Calculated properties

SiO2(101) (α-cristobalite, 4.9 single silanols/nm²), band of the Si-O stretch of O bonded to Hf and Si (mixed with the Hf-O stretch of O bonded to Hf and Si; one mode per cell) at the reacting site after the step O-HfCl3* + H2O2 → O-HfCl2(OOH)* + HCl (earlier: HfCl4 binds at O-H and loses Cl as HCl), 1.6 nm² cell by DFT (PBEsol) (remark: not checked against measurements; the product may have lower forms) -> absolute IR intensity A per cell (E-field perpendicular to the surface) 300 km/mol